Calculated properties

r²SCAN gives silver antimonate in C2/m, No. 12 an average of the 6 shortest interatomic distances from the Sb site of 2.002 angstrom.
r2SCAN+D3(BJ) gives Sb4TeSe5 in Cm, No. 8 an average of the 6 shortest interatomic distances from the Sb site of 2.914 angstrom.
HSE gives gallium antimonate in P2/c, No. 13 an average of the 6 shortest interatomic distances from the Sb site of 1.988 angstrom.